| compound | space group | case | functional | remark | result |
|---|---|---|---|---|---|
| tungsten carbide | P-6m2 | structure type WC, uniaxial strain ⊥ (11-20), laterally clamped | r²SCAN | - | true tensile stress (at 36% tensile strain) 74.8 GPa |
| Si(100)-(2×1), with one NH2 and one H on each dimer, and every NH2 on the same side of the row | - | etch step (*Si)2(*SiH)Si(NH2) + HCl(g) → (*Si)2(*SiH)SiCl + NH3(g) (HCl replacing NH2), 1.18 nm² cell | r2SCAN+rVV10 | not checked against measurements; a proton is already shared or passed in the adsorbed state | adsorption energy before reaction (negative if bound) -0.90 eV |
| Ni on Si's site near the interface of pseudomorphic Si0.75Ge0.25 on Si(001) | - | Si side of interface 1, 1.9 Å in, site bound to 4 Si | HSE | one site in one model; one charge is only metastable | transition level above valence band of Si (+1/0) 0.10 eV; transition level below conduction band of Si (+1/0) 1.03 eV |
| one F atom replacing one O atom in a-InGaZnO4 | - | O site originally coordinated by Ga (1.82 Å), Zn (2.01 Å) and In (2.11 Å) | HISS | a learned potential made the glass; not checked against measurements; one site in one model; includes a lasting rearrangement of the glass | Fermi level, counted upwards from the conduction band minimum, at which the ion takes two electrons and parts into a neutral O vacancy and a distant ion (charge +1) 0.00 eV |